- SrAu₃Ga (P6₃/mmc), Mössbauer hyperfine parameters of 197Au: r2SCAN meta-GGA quadrupolar splitting for Au -2.83 mm/s, gold electric field gradient (Vzz) -26.4 ×10²¹ V/m², EFG asymmetry parameter η at the Au site 0.24
- La₂IrSi (P2₁/m), Mössbauer hyperfine parameters of 193Ir: r2SCAN meta-GGA quadrupolar splitting for Ir -7.08 mm/s, iridium electric field gradient (Vzz) -44.2 ×10²¹ V/m², EFG asymmetry parameter η at the Ir site 0.49
- BaAu₂As₂ (C2/m), Mössbauer hyperfine parameters of 197Au: r2SCAN meta-GGA quadrupolar splitting for Au -0.85 mm/s, gold electric field gradient (Vzz) -7.84 ×10²¹ V/m², EFG asymmetry parameter η at the Au site 0.39
- HfTi₂AuN (P4/mmm), Mössbauer hyperfine parameters of 197Au: r2SCAN meta-GGA quadrupolar splitting for Au 0.23 mm/s, gold electric field gradient (Vzz) 2.19 ×10²¹ V/m², EFG asymmetry parameter η at the Au site 0.00
- Sc₂IrZn (P4/mmm), Mössbauer hyperfine parameters of 193Ir: r2SCAN meta-GGA quadrupolar splitting for Ir -1.07 mm/s, iridium electric field gradient (Vzz) -6.92 ×10²¹ V/m², EFG asymmetry parameter η at the Ir site 0.00
- Mn5Pd4Au (P4/mmm), 197Au Mössbauer spectrum: r2SCAN meta-GGA quadrupolar splitting for Au -0.05 mm/s, gold electric field gradient (Vzz) -0.48 ×10²¹ V/m², EFG asymmetry parameter η at the Au site 0.00
- YAuSnTe₃ (P2₁/m), Mössbauer hyperfine parameters of 197Au: r2SCAN+rVV10 quadrupolar splitting for Au 2.50 mm/s, gold electric field gradient (Vzz) 22.5 ×10²¹ V/m², EFG asymmetry parameter η at the Au site 0.55
- Zr₄CuAu (P4/mmm), Mössbauer hyperfine parameters of 197Au: r2SCAN meta-GGA quadrupolar splitting for Au -1.95 mm/s, gold electric field gradient (Vzz) -18.4 ×10²¹ V/m², EFG asymmetry parameter η at the Au site 0.00
- CaAu₂ZnGa₂ (P3̄m1), Mössbauer hyperfine parameters of 197Au: r2SCAN meta-GGA quadrupolar splitting for Au 1.45 mm/s, gold electric field gradient (Vzz) 13.7 ×10²¹ V/m², EFG asymmetry parameter η at the Au site 0.00
- Pd6AgAu2 (C2/m), 197Au Mössbauer spectrum: r2SCAN meta-GGA quadrupolar splitting for Au -0.23 mm/s, gold electric field gradient (Vzz) -2.08 ×10²¹ V/m², EFG asymmetry parameter η at the Au site 0.52
- Mg6AuZn2 (P-3m1), 197Au Mössbauer spectrum: r2SCAN meta-GGA quadrupolar splitting for Au 0.47 mm/s, gold electric field gradient (Vzz) 4.44 ×10²¹ V/m², EFG asymmetry parameter η at the Au site 0.00
- IrAuIn₃ (P2), Mössbauer hyperfine parameters of 193Ir: r2SCAN meta-GGA quadrupolar splitting for Ir -1.49 mm/s, iridium electric field gradient (Vzz) -8.84 ×10²¹ V/m², EFG asymmetry parameter η at the Ir site 0.76
- Nb₂RuAu (I4/mmm), Mössbauer hyperfine parameters of 197Au: r2SCAN meta-GGA quadrupolar splitting for Au 0.29 mm/s, gold electric field gradient (Vzz) 2.70 ×10²¹ V/m², EFG asymmetry parameter η at the Au site 0.00
- BaAu₄Al₄ (P4₂/nmc), Mössbauer hyperfine parameters of 197Au: r2SCAN meta-GGA quadrupolar splitting for Au -1.77 mm/s, gold electric field gradient (Vzz) -16.7 ×10²¹ V/m², EFG asymmetry parameter η at the Au site 0.01
- Ni₂AuSn (Pmmn), Mössbauer hyperfine parameters of 197Au: r2SCAN meta-GGA quadrupolar splitting for Au 0.17 mm/s, gold electric field gradient (Vzz) 1.56 ×10²¹ V/m², EFG asymmetry parameter η at the Au site 0.29
- La₂IrAuZn₄ (Amm2), Mössbauer hyperfine parameters of 193Ir: r2SCAN meta-GGA quadrupolar splitting for Ir 5.92 mm/s, iridium electric field gradient (Vzz) 37.9 ×10²¹ V/m², EFG asymmetry parameter η at the Ir site 0.28
- CaCoAuP (P4/nmm), Mössbauer hyperfine parameters of 197Au: r2SCAN meta-GGA quadrupolar splitting for Au 4.49 mm/s, gold electric field gradient (Vzz) 42.3 ×10²¹ V/m², EFG asymmetry parameter η at the Au site 0.00
- Ba₂Au₂Sn (C2/c), Mössbauer hyperfine parameters of 197Au: r2SCAN meta-GGA quadrupolar splitting for Au 4.78 mm/s, gold electric field gradient (Vzz) 43.6 ×10²¹ V/m², EFG asymmetry parameter η at the Au site 0.46
- Ta₁₄WIr (Cmmm), Mössbauer hyperfine parameters of 193Ir: r2SCAN meta-GGA quadrupolar splitting for Ir 0.74 mm/s, iridium electric field gradient (Vzz) 4.24 ×10²¹ V/m², EFG asymmetry parameter η at the Ir site 0.93
- FeCo₃Ir₄ (I4/mmm), Mössbauer hyperfine parameters of 193Ir: r2SCAN meta-GGA quadrupolar splitting for Ir 1.86 mm/s, iridium electric field gradient (Vzz) 12.1 ×10²¹ V/m², EFG asymmetry parameter η at the Ir site 0.02
- BaPdAgAu (R3m), 197Au Mössbauer spectrum: r2SCAN meta-GGA quadrupolar splitting for Au 3.64 mm/s, gold electric field gradient (Vzz) 34.3 ×10²¹ V/m², EFG asymmetry parameter η at the Au site 0.00
- Ti2FeIrSb2 (R3m), 193Ir Mössbauer spectrum: r2SCAN meta-GGA quadrupolar splitting for Ir -0.34 mm/s, iridium electric field gradient (Vzz) -2.19 ×10²¹ V/m², EFG asymmetry parameter η at the Ir site 0.00
- PtAu₂Zn₈ (C2/m), Mössbauer hyperfine parameters of 197Au: r2SCAN meta-GGA quadrupolar splitting for Au 2.23 mm/s, gold electric field gradient (Vzz) 20.7 ×10²¹ V/m², EFG asymmetry parameter η at the Au site 0.27
- pyrochlore In₂Ir₂O₇, Mössbauer hyperfine parameters of 193Ir: r2SCAN meta-GGA quadrupolar splitting for Ir -1.29 mm/s, iridium electric field gradient (Vzz) -8.37 ×10²¹ V/m², EFG asymmetry parameter η at the Ir site 0.00